Crystal, Symmetry, Case, Functional, Remark, Result, observed
tetragonal thallium indium ditelluride, "I4/mcm, tetragonal", temperature: 300, PBEsol, -, "κ_L in the highest-conductivity direction (BTE, PBEsol, 300 K) 0.83 W/(m·K); average lattice thermal conductivity of the isotopically pure crystal at 300 K (BTE, PBEsol) 0.46 W/(m·K); proportion of heat-carrying phonon scattering caused by 4-phonon interactions at 300 K (Peierls-Boltzmann equation, DFT-PBEsol) 28.9 %; phonon mean free path at 50% cumulative lattice thermal conductivity at 300 K (BTE, PBEsol) 3.5 nm; lattice thermal conductivity along the a axis at 300 K from the Boltzmann transport equation with the PBEsol functional 0.26 W/(m·K); BTE-calculated LTC parallel to the b axis at 300 K using the PBEsol functional 0.26 W/(m·K)", thermal conductivity = 0.5 W/(m K) (TlSe type)
zinc blende Ge0.5Si0.5, -, temperature: 300, PBEsol, -, "κ_L in the highest-conductivity direction (BTE, PBEsol, 300 K) 113.89 W/(m·K); average lattice thermal conductivity of the isotopically pure crystal at 300 K (BTE, PBEsol) 155.40 W/(m·K); proportion of heat-carrying phonon scattering caused by 4-phonon interactions at 300 K (Peierls-Boltzmann equation, DFT-PBEsol) 16.0 %; phonon mean free path at 50% cumulative lattice thermal conductivity at 300 K (BTE, PBEsol) 892.1 nm; lattice thermal conductivity along the a axis at 300 K from the Boltzmann transport equation with the PBEsol functional 113.89 W/(m·K); BTE-calculated LTC parallel to the b axis at 300 K using the PBEsol functional 113.89 W/(m·K)", -
Co5FeW3Ti3CaNa2As9, "P31m, trigonal", temperature: 300, PBEsol, -, "κ_L in the highest-conductivity direction (BTE, PBEsol, 300 K) 8.84 W/(m·K); average lattice thermal conductivity of the isotopically pure crystal at 300 K (BTE, PBEsol) 6.60 W/(m·K); proportion of heat-carrying phonon scattering caused by 4-phonon interactions at 300 K (Peierls-Boltzmann equation, DFT-PBEsol) 3.6 %; phonon mean free path at 50% cumulative lattice thermal conductivity at 300 K (BTE, PBEsol) 38.3 nm; lattice thermal conductivity along the a axis at 300 K from the Boltzmann transport equation with the PBEsol functional 8.84 W/(m·K); BTE-calculated LTC parallel to the b axis at 300 K using the PBEsol functional 8.84 W/(m·K)", -
Sr2AgSc2Ge2VO12, "I4_1/acd, tetragonal", temperature: 300, PBEsol, -, "κ_L in the highest-conductivity direction (BTE, PBEsol, 300 K) 1.38 W/(m·K); average lattice thermal conductivity of the isotopically pure crystal at 300 K (BTE, PBEsol) 1.30 W/(m·K); proportion of heat-carrying phonon scattering caused by 4-phonon interactions at 300 K (Peierls-Boltzmann equation, DFT-PBEsol) 22.9 %; phonon mean free path at 50% cumulative lattice thermal conductivity at 300 K (BTE, PBEsol) 1.7 nm; lattice thermal conductivity along the a axis at 300 K from the Boltzmann transport equation with the PBEsol functional 1.26 W/(m·K); BTE-calculated LTC parallel to the b axis at 300 K using the PBEsol functional 1.26 W/(m·K)", -
ordered Hg0.5Zn0.5Se, "Pna2_1, orthorhombic", temperature: 300, PBEsol, without scattering by electrons, "κ_L in the highest-conductivity direction (BTE, PBEsol, 300 K) 1.39 W/(m·K); average lattice thermal conductivity of the isotopically pure crystal at 300 K (BTE, PBEsol) 1.29 W/(m·K); lattice thermal conductivity along the a axis at 300 K from the Boltzmann transport equation with the PBEsol functional 1.22 W/(m·K); BTE-calculated LTC parallel to the b axis at 300 K using the PBEsol functional 1.39 W/(m·K); κ_L along the c axis at 300 K from the phonon BTE with PBEsol 1.24 W/(m·K)", -
SmHfZr4GeNbO16, "P222_1, orthorhombic", temperature: 300, PBEsol, -, "κ_L in the highest-conductivity direction (BTE, PBEsol, 300 K) 1.92 W/(m·K); average lattice thermal conductivity of the isotopically pure crystal at 300 K (BTE, PBEsol) 1.48 W/(m·K); proportion of heat-carrying phonon scattering caused by 4-phonon interactions at 300 K (Peierls-Boltzmann equation, DFT-PBEsol) 12.2 %; phonon mean free path at 50% cumulative lattice thermal conductivity at 300 K (BTE, PBEsol) 2.6 nm; lattice thermal conductivity along the a axis at 300 K from the Boltzmann transport equation with the PBEsol functional 1.92 W/(m·K); BTE-calculated LTC parallel to the b axis at 300 K using the PBEsol functional 1.13 W/(m·K)", -
MgAg2GeTe4, "I-4, tetragonal", temperature: 300, PBEsol, -, "κ_L in the highest-conductivity direction (BTE, PBEsol, 300 K) 1.11 W/(m·K); average lattice thermal conductivity of the isotopically pure crystal at 300 K (BTE, PBEsol) 1.10 W/(m·K); proportion of heat-carrying phonon scattering caused by 4-phonon interactions at 300 K (Peierls-Boltzmann equation, DFT-PBEsol) 26.0 %; phonon mean free path at 50% cumulative lattice thermal conductivity at 300 K (BTE, PBEsol) 44.4 nm; lattice thermal conductivity along the a axis at 300 K from the Boltzmann transport equation with the PBEsol functional 1.11 W/(m·K); BTE-calculated LTC parallel to the b axis at 300 K using the PBEsol functional 1.11 W/(m·K)", -
Al3AgTl2Si3O12, "Cc, monoclinic", temperature: 300, PBEsol, -, "κ_L in the highest-conductivity direction (BTE, PBEsol, 300 K) 1.07 W/(m·K); average lattice thermal conductivity of the isotopically pure crystal at 300 K (BTE, PBEsol) 0.96 W/(m·K); proportion of heat-carrying phonon scattering caused by 4-phonon interactions at 300 K (Peierls-Boltzmann equation, DFT-PBEsol) 27.5 %; phonon mean free path at 50% cumulative lattice thermal conductivity at 300 K (BTE, PBEsol) 2.0 nm; lattice thermal conductivity along the a axis at 300 K from the Boltzmann transport equation with the PBEsol functional 0.89 W/(m·K); BTE-calculated LTC parallel to the b axis at 300 K using the PBEsol functional 0.92 W/(m·K)", -
ScSbO4, "Cmmm, orthorhombic", temperature: 300, PBEsol, -, "κ_L in the highest-conductivity direction (BTE, PBEsol, 300 K) 43.82 W/(m·K); average lattice thermal conductivity of the isotopically pure crystal at 300 K (BTE, PBEsol) 29.04 W/(m·K); proportion of heat-carrying phonon scattering caused by 4-phonon interactions at 300 K (Peierls-Boltzmann equation, DFT-PBEsol) 3.9 %; phonon mean free path at 50% cumulative lattice thermal conductivity at 300 K (BTE, PBEsol) 52.3 nm; lattice thermal conductivity along the a axis at 300 K from the Boltzmann transport equation with the PBEsol functional 25.53 W/(m·K); BTE-calculated LTC parallel to the b axis at 300 K using the PBEsol functional 17.33 W/(m·K)", -
BeZnSe2, "R3m, rhombohedral", temperature: 300, PBEsol, -, "κ_L in the highest-conductivity direction (BTE, PBEsol, 300 K) 24.80 W/(m·K); average lattice thermal conductivity of the isotopically pure crystal at 300 K (BTE, PBEsol) 25.37 W/(m·K); proportion of heat-carrying phonon scattering caused by 4-phonon interactions at 300 K (Peierls-Boltzmann equation, DFT-PBEsol) 11.0 %; phonon mean free path at 50% cumulative lattice thermal conductivity at 300 K (BTE, PBEsol) 117.5 nm; lattice thermal conductivity along the a axis at 300 K from the Boltzmann transport equation with the PBEsol functional 24.80 W/(m·K); BTE-calculated LTC parallel to the b axis at 300 K using the PBEsol functional 24.80 W/(m·K)", -
CaZn2As2, P-3m1, temperature: 300, PBEsol, -, "κ_L in the highest-conductivity direction (BTE, PBEsol, 300 K) 5.37 W/(m·K); average lattice thermal conductivity of the isotopically pure crystal at 300 K (BTE, PBEsol) 4.69 W/(m·K); proportion of heat-carrying phonon scattering caused by 4-phonon interactions at 300 K (Peierls-Boltzmann equation, DFT-PBEsol) 9.2 %; phonon mean free path at 50% cumulative lattice thermal conductivity at 300 K (BTE, PBEsol) 37.8 nm; lattice thermal conductivity along the a axis at 300 K from the Boltzmann transport equation with the PBEsol functional 5.37 W/(m·K); BTE-calculated LTC parallel to the b axis at 300 K using the PBEsol functional 5.37 W/(m·K)", -
Sn19Zn4Ba4, "I-43m, cubic", temperature: 300, PBEsol, -, "κ_L in the highest-conductivity direction (BTE, PBEsol, 300 K) 0.44 W/(m·K); average lattice thermal conductivity of the isotopically pure crystal at 300 K (BTE, PBEsol) 0.44 W/(m·K); proportion of heat-carrying phonon scattering caused by 4-phonon interactions at 300 K (Peierls-Boltzmann equation, DFT-PBEsol) 19.4 %; phonon mean free path at 50% cumulative lattice thermal conductivity at 300 K (BTE, PBEsol) 12.7 nm; lattice thermal conductivity along the a axis at 300 K from the Boltzmann transport equation with the PBEsol functional 0.44 W/(m·K); BTE-calculated LTC parallel to the b axis at 300 K using the PBEsol functional 0.44 W/(m·K)", -
CaGa2N2, R-3m, temperature: 300, PBEsol, -, "κ_L in the highest-conductivity direction (BTE, PBEsol, 300 K) 22.31 W/(m·K); average lattice thermal conductivity of the isotopically pure crystal at 300 K (BTE, PBEsol) 22.03 W/(m·K); proportion of heat-carrying phonon scattering caused by 4-phonon interactions at 300 K (Peierls-Boltzmann equation, DFT-PBEsol) 3.8 %; phonon mean free path at 50% cumulative lattice thermal conductivity at 300 K (BTE, PBEsol) 45.7 nm; lattice thermal conductivity along the a axis at 300 K from the Boltzmann transport equation with the PBEsol functional 22.31 W/(m·K); BTE-calculated LTC parallel to the b axis at 300 K using the PBEsol functional 22.31 W/(m·K)", -
Mn3Ag4O8, "P4_12_12, tetragonal", temperature: 300, PBEsol, without scattering by spins, "κ_L in the highest-conductivity direction (BTE, PBEsol, 300 K) 0.90 W/(m·K); average lattice thermal conductivity of the isotopically pure crystal at 300 K (BTE, PBEsol) 0.89 W/(m·K); lattice thermal conductivity along the a axis at 300 K from the Boltzmann transport equation with the PBEsol functional 0.90 W/(m·K); BTE-calculated LTC parallel to the b axis at 300 K using the PBEsol functional 0.90 W/(m·K); κ_L along the c axis at 300 K from the phonon BTE with PBEsol 0.85 W/(m·K)", -
Ga2ZnGeN4, "I-42m, tetragonal", temperature: 300, PBEsol, -, "κ_L in the highest-conductivity direction (BTE, PBEsol, 300 K) 90.57 W/(m·K); average lattice thermal conductivity of the isotopically pure crystal at 300 K (BTE, PBEsol) 97.72 W/(m·K); proportion of heat-carrying phonon scattering caused by 4-phonon interactions at 300 K (Peierls-Boltzmann equation, DFT-PBEsol) 3.7 %; phonon mean free path at 50% cumulative lattice thermal conductivity at 300 K (BTE, PBEsol) 364.4 nm; lattice thermal conductivity along the a axis at 300 K from the Boltzmann transport equation with the PBEsol functional 87.12 W/(m·K); BTE-calculated LTC parallel to the b axis at 300 K using the PBEsol functional 87.12 W/(m·K)", -
AuCdCuSiTe4, "I-4, tetragonal", temperature: 300, PBEsol, without scattering by electrons, "κ_L in the highest-conductivity direction (BTE, PBEsol, 300 K) 1.24 W/(m·K); average lattice thermal conductivity of the isotopically pure crystal at 300 K (BTE, PBEsol) 1.24 W/(m·K); lattice thermal conductivity along the a axis at 300 K from the Boltzmann transport equation with the PBEsol functional 1.22 W/(m·K); BTE-calculated LTC parallel to the b axis at 300 K using the PBEsol functional 1.22 W/(m·K); κ_L along the c axis at 300 K from the phonon BTE with PBEsol 1.24 W/(m·K)", -
rutile SnO2, P42/mnm, "temperature: 300, grain: 20", PBEsol, -, "κ_L in the highest-conductivity direction (BTE, PBEsol, 300 K) 49.80 W/(m·K); average lattice thermal conductivity of the isotopically pure crystal at 300 K (BTE, PBEsol) 40.24 W/(m·K); proportion of heat-carrying phonon scattering caused by 4-phonon interactions at 300 K (Peierls-Boltzmann equation, DFT-PBEsol) 5.8 %; phonon mean free path at 50% cumulative lattice thermal conductivity at 300 K (BTE, PBEsol) 70.4 nm; lattice thermal conductivity along the a axis at 300 K from the Boltzmann transport equation with the PBEsol functional 32.47 W/(m·K); BTE-calculated LTC parallel to the b axis at 300 K using the PBEsol functional 32.47 W/(m·K)", "thermal conductivity = 55 W/(m K) (rutile, in the basal plane)"
potassium aluminate, "Pna2_1, orthorhombic", temperature: 300, PBEsol, -, "κ_L in the highest-conductivity direction (BTE, PBEsol, 300 K) 2.55 W/(m·K); average lattice thermal conductivity of the isotopically pure crystal at 300 K (BTE, PBEsol) 2.30 W/(m·K); proportion of heat-carrying phonon scattering caused by 4-phonon interactions at 300 K (Peierls-Boltzmann equation, DFT-PBEsol) 21.3 %; phonon mean free path at 50% cumulative lattice thermal conductivity at 300 K (BTE, PBEsol) 2.2 nm; lattice thermal conductivity along the a axis at 300 K from the Boltzmann transport equation with the PBEsol functional 2.05 W/(m·K); BTE-calculated LTC parallel to the b axis at 300 K using the PBEsol functional 2.55 W/(m·K)", -
Heusler SnTiRu2, "Fm-3m, cubic", temperature: 300, PBEsol, without scattering by electrons, "κ_L in the highest-conductivity direction (BTE, PBEsol, 300 K) 17.93 W/(m·K); average lattice thermal conductivity of the isotopically pure crystal at 300 K (BTE, PBEsol) 21.35 W/(m·K); lattice thermal conductivity along the a axis at 300 K from the Boltzmann transport equation with the PBEsol functional 17.93 W/(m·K); BTE-calculated LTC parallel to the b axis at 300 K using the PBEsol functional 17.93 W/(m·K); κ_L along the c axis at 300 K from the phonon BTE with PBEsol 17.93 W/(m·K)", -
zinc blende cadmium telluride, "F-43m, cubic", temperature: 300, PBEsol, -, "κ_L in the highest-conductivity direction (BTE, PBEsol, 300 K) 6.02 W/(m·K); average lattice thermal conductivity of the isotopically pure crystal at 300 K (BTE, PBEsol) 6.18 W/(m·K); proportion of heat-carrying phonon scattering caused by 4-phonon interactions at 300 K (Peierls-Boltzmann equation, DFT-PBEsol) 34.9 %; phonon mean free path at 50% cumulative lattice thermal conductivity at 300 K (BTE, PBEsol) 170.6 nm; lattice thermal conductivity along the a axis at 300 K from the Boltzmann transport equation with the PBEsol functional 6.02 W/(m·K); BTE-calculated LTC parallel to the b axis at 300 K using the PBEsol functional 6.02 W/(m·K)", thermal conductivity = 0.06 W/(cm K) (300 K)